compound  case  theory  remark  result
antiparallel bilayer of GaS midway between AbbA BaaB and AbbA CbbC stacking  bottom-up stacking notation, uppercase anions  HSE06-D3(BJ) on r2SCAN+rVV10 geometries  not checked against measurements; sensitive to the layer spacing, which this method didn't relax  energy relative to AbbA BaaB stacking 18.15 meV per unit cell
antiparallel bilayer of GaSe with its upper layer shifted 1/6 of the cell's long diagonal from AbbA AccA stacking  sites lettered from the bottom, anions in capitals, AbbA BaaB is at 1/3  r2SCAN+rVV10  not checked against measurements  energy relative to AbbA BaaB stacking 41.34 meV per unit cell; perpendicular distance between facing atomic planes of neighbouring layers 3.678 Å
antiparallel bilayer of GaSe-type AlTe on InSe in AbbA AccA stacking  atomic planes listed from the bottom, A/B/C for anions, layers strained to share one in-plane unit cell  r2SCAN+rVV10  not checked against measurements  energy relative to AbbA BaaB stacking 79.95 meV per unit cell; perpendicular distance between facing atomic planes of neighbouring layers 4.096 Å; potential step ΔV (upper minus lower vacuum) 61.0 mV